Computed values

When the reaction Ru(dmpd)* + H* → Ru* + Hdmpd* on Ru(10-11) (Hdmpd: 2,4-dimethyl-1,3-pentadiene, dmpd: 2,4-dimethylpentadienyl) is calculated with optB88-vdW//rev-vdW-DF2 (remark: this method puts whole depositions too far uphill), the ΔrE for separately adsorbed species is 0.43 eV.

We ran r2SCAN+rVV10//rev-vdW-DF2 on the surface reaction Al(CH3)3(ads) + MoO2Cl2(ads) → Al(CH3)3Cl(ads) + MoO2Cl(ads) on Mo(111) (remark: this method puts whole depositions too far uphill) and found that its ΔrE for separately adsorbed species is 1.13 eV.

We ran HSE06-D3(BJ)//r2SCAN+rVV10 on the reaction O-H* + O-GaMe2* → (O)2GaMe* + CH4 (later ligand exchange; following O-H* + GaMe3 → O-GaMe2* + CH4; the grafted Ga is bonded to one O and one OH of the surface) on amorphous SiO2 with a surface OH concentration of 4.1 per nm² (cell cross-section 1.45 nm² parallel to the surface) (remark: not checked against measurements; one patch of a glass that a learned potential made) and found that its ΔE_rxn (separated products) is 0.00 eV, its energy of reaction to the separated products, best of the sites examined is -0.13 eV, its reaction energy to the adsorbed products, before desorption is -0.18 eV and its energy cost of desorbing the gaseous product from the surface is 0.18 eV.

We ran rev-vdW-DF2 on CH3I* → CH3* + I* on the Si-terminated tetragonal MoSi2(112) surface (remark: not checked against measurements) and found that its ΔrE for separately adsorbed species is -2.10 eV.